First-principles data

| Formula | System | Method | Remark | IR intensity per cell with the field normal to the surface [km/mol] |
|---|---|---|---|---|
| low-cristobalite SiO2(101) (single-silanol coverage: 4.9 nm⁻²) | band of the torsion of OH bonded to Si (mixed with the bend of OH bonded to Hf; one mode per cell) at the reacting site after the step O-HfI3* + H2O → O-HfI2(OH)* + HI (earlier: HfI4 binds at O-H and loses I as HI), 1.6 nm² supercell | r2SCAN+rVV10 | not checked against measurements; the product may have lower forms; less sure, as it couples to atoms that were held | 2.3 |